Crystal, Space group, System, Method, Remark, Result
Mn₂ZrB₂, I4/mmm, "(100) surface plane, 6.7 Å thick layer", HISS, -, density of electronic states g(E) within roughly 0.2 eV on either side of the Fermi level 0.322 states/eV per atom; spin polarisation near the Fermi level -8.11 %; max. atomic spin moment ms 4.075 μB
FeRuZrSc, F-43m, "(110) surface plane, 8.9 Å thick layer", HSE03, -, density of electronic states g(E) within roughly 0.2 eV on either side of the Fermi level 0.531 states/eV per atom; spin polarisation near the Fermi level -17.47 %; max. atomic spin moment ms 2.757 μB
RhMg₂Ca, Pnma, "(010) surface plane, 7.8 Å thick layer", r2SCAN+SOC, -, density of electronic states g(E) within roughly 0.2 eV on either side of the Fermi level 0.463 states/eV per atom
In4PSb3, R3m, -, hybrid DFT (HSE06), -, density of electronic states g(E) within roughly 0.2 eV on either side of the Fermi level 0.027 states/eV per atom
Zn₂PdZr₃, P4/mmm, "(110) surface plane, 9.4 Å thick layer", hybrid DFT (HSE06), -, density of electronic states g(E) within roughly 0.2 eV on either side of the Fermi level 0.806 states/eV per atom
Rh₅ZrSc₄, P4/mmm, -, DFT (r2SCAN), doubtful, density of electronic states g(E) within roughly 0.2 eV on either side of the Fermi level 0.455 states/eV per atom
Pt₂Ru₅, Immm, "(010) surface plane, 3.8 Å thick layer", DFT (r2SCAN), -, density of electronic states g(E) within roughly 0.2 eV on either side of the Fermi level 1.545 states/eV per atom
NiMoSrP₂, I-4m2, "(100) surface plane, 5.8 Å thick layer", hybrid DFT (HSE06), "doubtful: a missing or small moment may come from starting with too little spin, or none", density of electronic states g(E) within roughly 0.2 eV on either side of the Fermi level 0.345 states/eV per atom
CoPtNi3, I4mm, -, DFT (PBEsol), -, density of electronic states g(E) within roughly 0.2 eV on either side of the Fermi level 1.440 states/eV per atom; spin polarisation near the Fermi level -68.87 %; modulus of rigidity (Hill average) 103.9 GPa; polycrystalline Young's modulus (Hill) 272.4 GPa; elastic tensor component C11 413.9 GPa; elastic tensor component C12 126.4 GPa
Hf2NiC, Cmcm, "(110) surface, 13.1 Å film", DFT (PBEsol), -, density of electronic states g(E) within roughly 0.2 eV on either side of the Fermi level 0.596 states/eV per atom
PtCo₂Si₂, P4/mbm, -, DFT (LDA), -, density of electronic states g(E) within roughly 0.2 eV on either side of the Fermi level 0.591 states/eV per atom
MnFe2Co3, P4/mmm, "(110) surface, 8.0 Å film", DFT (PBEsol), -, density of electronic states g(E) within roughly 0.2 eV on either side of the Fermi level 0.918 states/eV per atom; max. atomic spin moment ms 3.409 μB
Mg4Pt2Ga3, C2/m, -, DFT (PBEsol), -, density of electronic states g(E) within roughly 0.2 eV on either side of the Fermi level 0.252 states/eV per atom; modulus of rigidity (Hill average) 40.39 GPa; polycrystalline Young's modulus (Hill) 103.7 GPa; polycrystalline Poisson's ratio ν (Hill average) 0.284; polycrystalline longitudinal elastic wave velocity vl 4.288 km/s; polycrystalline shear wave velocity 2.354 km/s
Al₃Cu₄, R3m, "(11-20) surface plane, 5.4 Å thick layer", OFR2, -, density of electronic states g(E) within roughly 0.2 eV on either side of the Fermi level 0.422 states/eV per atom
CoMn₂Cr, P4/mmm, -, DFT (r2SCAN), doubtful, density of electronic states g(E) within roughly 0.2 eV on either side of the Fermi level 0.178 states/eV per atom; Fermi velocity averaged over the Fermi surface 3.229 10⁵ m/s; spin polarisation near the Fermi level 55.09 %; max. atomic spin moment ms 2.983 μB
Cr₆Ta₇, R-3m, "(10-11) surface plane, 8.4 Å thick layer", HSEsol, -, density of electronic states g(E) within roughly 0.2 eV on either side of the Fermi level 0.690 states/eV per atom
Cu₃ScY₂, P4/mmm, -, DFT (PBEsol), -, density of electronic states g(E) within roughly 0.2 eV on either side of the Fermi level 0.621 states/eV per atom; modulus of rigidity (Hill average) 38.17 GPa; polycrystalline Young's modulus (Hill) 99.35 GPa; elastic tensor component C11 125.0 GPa; elastic tensor component C12 62.31 GPa; elastic tensor component C13 60.65 GPa
La2Rh2Pd, Immm, "(100) surface, 6.9 Å film", vdW-DF2, -, density of electronic states g(E) within roughly 0.2 eV on either side of the Fermi level 0.871 states/eV per atom
BaPdAg2, R-3m, "(11-20) surface, 4.6 Å film", DFT (LDA), -, density of electronic states g(E) within roughly 0.2 eV on either side of the Fermi level 0.427 states/eV per atom
Co₅Fe, P4/mmm, "(110) surface plane, 6.9 Å thick layer", TM, -, density of electronic states g(E) within roughly 0.2 eV on either side of the Fermi level 0.916 states/eV per atom; spin polarisation near the Fermi level -65.18 %; max. atomic spin moment ms 2.917 μB
AgSr₈, I4/mmm, "(100) surface plane, 6.8 Å thick layer", optB88-vdW, -, density of electronic states g(E) within roughly 0.2 eV on either side of the Fermi level 1.108 states/eV per atom
HfNb2Ge, Cmcm, "(001) surface, 8.1 Å film", r2SCAN+SOC, -, density of electronic states g(E) within roughly 0.2 eV on either side of the Fermi level 0.903 states/eV per atom
AlAu₄Ti₃, I4/mmm, "(100) surface plane, 4.4 Å thick layer", HISS, -, density of electronic states g(E) within roughly 0.2 eV on either side of the Fermi level 0.333 states/eV per atom; spin polarisation near the Fermi level -53.40 %; max. atomic spin moment ms 1.547 μB
NiCaSiGe₂, I4mm, -, DFT (PBEsol), -, density of electronic states g(E) within roughly 0.2 eV on either side of the Fermi level 0.317 states/eV per atom; modulus of rigidity (Hill average) 42.64 GPa; polycrystalline Young's modulus (Hill) 111.2 GPa; elastic tensor component C11 137.4 GPa; elastic tensor component C12 68.16 GPa; elastic tensor component C13 72.16 GPa